Compound  Case  Functional  Remark  Segregation energy from a substitutional site in bulk Cu (negative if bound) (most stable site) [eV]
Hf at the Σ5 (001) twist GB in fcc Cu  A = 0.64 nm² per solute  r²SCAN  this method missed its lab check; may depend strongly on the coverage  -0.75